{"compound": "amorphous In-Ga-Zn oxide (In:Ga:Zn = 10:1:1)", "system": "In atom (bonded to 5 O and 1 H; to 5 O without the defect; 1.95 Å from the defect) at an O vacancy holding two H (charge 0; as two H on metals; the missing O was bonded to 3 In and 1 Zn; nearest metals In at 2.1 Å, In at 2.2 Å, Zn at 2.3 Å, In at 3.1 Å and In at 3.2 Å)", "method": "r²SCAN", "remark": "not checked against measurements; a learned potential made the glass; with the core hole its sign may differ", "In 1s binding energy shift in the initial-state approximation, relative to the In mean in the pristine film [eV]": 0.22, "initial-state In 1s core-level binding energy shift relative to the same atom in the defect-free structure [eV]": 0.40}
{"compound": "Al2O3(0001) (α phase, clean surface)", "system": "B atom (bonded to 3 Cl, and to O of the surface) of intact adsorbed BCl3, coverage = 0.73/nm2", "method": "HSE06 ΔSCF on r²SCAN+rVV10 geometries", "remark": "its lab check passed, but had no case like this; at best metastable, as a reacted form is lower; a bond of the surface opens", "boron 1s ionisation energy referred to the adsorbate-free surface's vacuum level after calibration against a single measured line [eV]": 199.17}
{"compound": "non-crystalline In–Ga–Zn oxide with [In]:[Ga]:[Zn] = 1:1:2", "system": "O atom (neighbours Ga at 1.86 Å (which has 4 O), Zn at 1.96 Å (4 O), In at 2.08 Å (6 O)), quench 4, defect-free, rearranged to lower energy, 1 eV broadening, energies calibrated to expt. ZnO peak", "method": "LAK with a full core hole on r²SCAN geometries", "remark": "such values missed their lab check; a learned potential made the glass", "O K-edge absorption onset at a cross section of 0.25 Mb [eV]": 532.12, "center of mass of the O K-edge XAS spectrum between 528 and 548 eV [eV]": 538.32, "energy position E_max of the only O K-edge XAS maximum [eV]": 535.3}
{"compound": "Al3Ni", "space_group": "Pnma", "system": "single Al self-diffusion hop by the vacancy mechanism, Al(8d) → equivalent site, jump distance 2.73 Å, fractional jump vector (0.16, 0.11, 0.5)", "method": "PBEsol + a wind-force scattering model", "remark": "the same calculation in r2SCAN missed its lab check; the calculated sign isn't robust; its sign is often wrong in transition metals", "K (= Z*w·ρ, j ∥ jump direction, negative along the electron flow) [μΩ cm]": -16}
{"compound": "reaction Ru(CH2CHCH2)2(cod)(g) + 14 HCOOH(g) → Ru(s) + 28 CO(g) + 25 H2(g)", "system": "cod: 1,5-cyclooctadiene", "method": "r²SCAN+rVV10//rev-vdW-DF2", "remark": "this method missed its lab check, putting depositions too far uphill", "reaction energy from total electronic energies [eV]": 38.19, "reaction free energy at 200 °C with each gas at 1 bar [eV]": 6.35, "reaction free energy at 300 °C with each gas at 1 bar [eV]": 1.05, "reaction free energy at 400 °C with each gas at 1 bar [eV]": -4.28}
{"compound": "In-Ga-O in the amorphous phase (In:Ga at. ratio 1:1)", "system": "O atom (bonded to 3 In and 1 Ga at 2.05 to 2.23 Å), defect-free, melt-quenched sample 1", "method": "r²SCAN with semicore states", "remark": "such values missed their lab check; a learned potential made the glass", "NQCC C_Q for ¹⁷O [MHz]": 1.45}
{"compound": "the reaction Al(CH3)3* → Al(CH3)2* + CH3* on Al-terminated θ-CuAl2(001) precovered with 2.2 hfac per nm²", "system": "1.83 nm² cell, hfac: hexafluoroacetylacetonate", "method": "harmonic transition-state theory on optB88-vdW//rev-vdW-DF2", "remark": "the same calculation in rev-vdW-DF2 missed its lab check on clean surfaces' barriers; the surface itself rearranges; counts from the reactant's rearranged layer; the search may have missed a lower arrangement of the layer; may be too fast, as any rise to the separated fragments isn't counted", "common logarithm of the reaction probability per surface collision from the gas phase at 300 °C, layer blocking not included": -5.4}
{"compound": "water attack on cluster-modeled SiGe (SiH(OH)2-GeH3) with Si-Ge bond rupture in aqueous solution", "system": "microsolvated by 3 additional waters, in pure water, associative channel", "method": "ωB97M-V/C-PCM//B3LYP-D4", "remark": "this method missed its lab check; the change with temperature is unreliable; a lower path may exist; ωB97M-V's barriers for Ge and SiGe are far above those from measured etch rates", "lg(k/s⁻¹) per bond from Eyring theory in pure H2O at 80 °C": 0.0, "lg(k/s⁻¹) per bond from Eyring theory in pure H2O at 160 °C": 0.8}
{"compound": "InAl7N8", "space_group": "Cm", "system": "iron substitutional on indium, ordered structure, atoms exchanged with the bulk elements", "method": "HSE06", "remark": "a hybrid suits this metal reservoir poorly; not checked against measurements", "E_form (EF at midgap) [eV]": -0.80, "favoured charge state with the Fermi energy at the middle of the band gap [e]": 0.00, "formation energy at the VBM for charge state +1 [eV]": -1.13, "formation energy at the VBM for charge state 0 [eV]": -0.80, "formation energy at the VBM for charge state -1 [eV]": 2.51}
{"compound": "TiN(111), with a full layer of O in the places of the next N, and H on one O in three", "system": "In atom (bonded to 3 C, and to O of the surface) of intact adsorbed InMe3, coverage 1.08 per nm²", "method": "r²SCAN+rVV10", "remark": "an idealized termination", "In–C bond length [Å]": 2.19, "d(In–O_surf) [Å]": 2.34, "height along the surface normal, measured from the adsorbate-free slab's topmost heavy atom [Å]": 2.3}
{"compound": "amorphous-like RuO2 layer on Ru(0001) with 3.8 surface OH per nm² (modelling Ru's native oxide)", "system": "reaction O-H* + RuO4 → O-RuO3(OH)*, surface cell area 1.57 nm², p = 10 Pa", "method": "transition-state theory on optB88-vdW//r²SCAN+rVV10", "remark": "r2SCAN+rVV10 missed its lab check on sticking probabilities; a structure isn't fully relaxed; includes a rearrangement of the surface; its electronic state is in doubt; one patch of a glass that a learned potential made", "Arrhenius activation energy referenced to the adsorbed state at 250 °C [eV]": 0.61, "decadic logarithm of the rate coefficient in s⁻¹ for reaction out of the adsorbed state at 250 °C": 7.2, "log10(forward TOF / s⁻¹) at 250 °C, without the back reaction": 4.3}
{"compound": "diamond cubic Si", "system": "diffusion of silicon-site nitrogen via silicon vacancies, path: the lowest for long-range travel, charge 0", "method": "DD-r²SCAN", "Em [eV]": 3.17}
{"compound": "gaseous HfClBr2⁻", "system": "anion of: dibromochlorohafnium", "method": "ωB97M-V//ωB97X-D3(BJ)", "spin degeneracy of the electronic ground state": 1}
{"compound": "O vacancy near the interface of SiO2 on the polar faces of 4H-SiC", "system": "4.0 Å inside the amorphous SiO2 layer from interface 1, which it forms with the Si face ((0001)) of 4H-SiC, at a site with 2 bonds to Si", "method": "HISS", "remark": "one site in one model; shallow levels aren't counted", "stable charge state at the VBM of 4H-SiC [e]": 1, "stable charge state for EF at the 4H-SiC conduction band minimum [e]": 0.00}
{"compound": "AlSb", "space_group": "F-43m", "system": "beryllium substitutional on aluminum, in the q = -1 charge state", "method": "PBEsol (partly with r²SCAN force constants) + T-matrix", "remark": "not checked against measurements; the defect's scattering is probably a little low; a weak resonance can come from the cell's size", "phonon frequency at the scattering resonance [THz]": 2.8}
{"compound": "Mg-doped tetragonal (P42/nmc) Hf0.5Zr0.5O2 with Mg on 6.25% of cation sites and compensating vacancies on 3.12% of O sites", "system": "in-plane cell vectors of the polar phase's (001) plane scaled by -2% biaxial strain, own orientation of lowest energy, one special quasi-random Hf15Zr15Mg2O62 cell", "method": "LDA", "remark": "not checked against measurements", "shortest pseudocubic lattice parameter [Å]": 4.902, "intermediate axis length of the pseudocubic unit cell [Å]": 5.063, "longest pseudocubic lattice constant [Å]": 5.106}
{"compound": "aqueous [Al(C3H2O4)(H2O)4]⁺", "system": "octahedral, singlet, ligand bound by 2 carboxyl O; ligand, in any protonation state: malonate", "method": "ωB97M-V/SMD//B3LYP-D4 with no outer waters", "IAO charge on Al [e]": 1.51, "intrinsic atomic orbital charge on the malonate ligand [e]": -1.38, "average H2O ligand charge (IAO) [e]": 0.22, "IAO charge on the most positive H [e]": 0.456}
{"compound": "amorphous InGaZnO4", "system": "Zn atom (bonded to 4 O at 1.89 to 2.01 Å) (the lower in coupling of 2 such), defect-free, melt-quenched sample 6", "method": "HSE06 on r²SCAN geometries", "remark": "such values missed their lab check; a learned potential made the glass", "⁶⁷Zn C_Q [MHz]": -22.6}
{"compound": "bare (110) face of molybdenum", "system": "reaction Ru(tmm)(CO)3 → C7H5O3Ru* + H* (by C-H scission; Ru(tmm)(CO)3 = tricarbonyl(trimethylenemethane)ruthenium) at a full inhibitor layer of butylphosphonic acid (bound by BuPO3H2 → PC4H10O3* + ½ H2; 5.9 per nm²), surface cell area 1.54 nm², p = 10 Pa", "method": "transition-state theory on optB88-vdW//r²SCAN+rVV10", "remark": "not checked against measurements; from a constrained structure, not a true saddle; with estimated vibrations", "decadic logarithm of the rate coefficient in s⁻¹ for reaction out of the adsorbed state at 250 °C": -87.8}
{"compound": "AlCl3 on freestanding 1L-MoS2", "system": "intact molecule, surface coverage 0.72 nm^-2", "method": "RPA+rSE@PBEsol//r²SCAN+rVV10", "remark": "not checked against measurements; counts from the monomer, though the vapour can be largely dimers", "ΔE_ads (negative means binding) [eV]": -0.78}
{"compound": "Si_DB–H complex (Si back-bonded to Ge, O and Si) close to the interface of the HfO2/SiO2 bilayer with Si0.5Ge0.5(001) fully strained to Si", "system": "Si0.5Ge0.5 side, 0.6 Å from interface 1, i.e. the upper (001) face of Si0.5Ge0.5 meeting SiO2", "method": "r²SCAN", "remark": "one site in one model; a lower structure may be missing; includes a wider rearrangement of the stack; the same calculation in HSE06 missed its lab check", "binding energy (positive if bound) relative to interstitial H 6.7 Å into the Si0.5Ge0.5 (Fermi level at the VBM of Si0.5Ge0.5) [eV]": 2.60}
{"compound": "an O vacancy in amorphous In-Ga oxide (In:Ga = 2:1)", "system": "180-atom sample no. 6, Fermi level at the conduction band minimum, against ½O2", "method": "r²SCAN", "remark": "a learned potential made the glass; not checked against measurements; corrected for the glass's own relaxation", "ΔEf(min) + ΔEm(long-range) for charge state +2 [eV]": 2.96}
{"compound": "MoSi2", "space_group": "I4/mmm", "system": "Ni migration by the interstitial mechanism", "method": "optB86b-vdW on r²SCAN geometries", "remark": "not checked against measurements", "migration barrier within the (001) plane [eV]": 3.48, "upper-bound activation energy for migration in three dimensions [eV]": 3.71}
{"compound": "bulk wz-Zn0.67Mg0.33O", "system": "ordered alloy with zigzag chains of the rarer cation, stress-free", "method": "LDA on r²SCAN+rVV10 geometries", "remark": "not checked against measurements", "calculated band-gap energy [eV]": 1.66}